[PBE+D3(BJ)] SnGe5 (Imm2): electronic density of states near the Fermi level (within about 0.2 eV) = 0.030 states/eV per atom